DFT results

EuPd₂Ge₂ in P4/nmm, no. 129, pressurized to 8 GPa / DFT (PBE) / relative volume change: -6.899 %
ordered Cu₃P₁.₅As₀.₅ in R3̄m, no. 166 / DFT (PBEsol) / mean atomic volume: 15.5 Å3/atom
RuPdIr₂Ge₄ in Pm, no. 6 / SevenNet-0 (machine-learned potential) (remark: doubtful: it relaxed to a cell whose proportions differ from the given one's by over 8%) / Voigt–Reuss–Hill shear modulus: 23.39 GPa / Hill-averaged Young's modulus: 66.28 GPa / Poisson's ratio (Voigt–Reuss–Hill average): 0.417 / speed of sound (longitudinal, polycrystalline): 3.790 km s⁻¹ / aggregate shear-wave velocity V_S: 1.433 km s⁻¹ / Debye characteristic temperature from elastic data: 191.8 K
PbSiGe₂ in P4̄m2, no. 115 / DFT (PBEsol) / mean atomic volume: 25.8 Å3/atom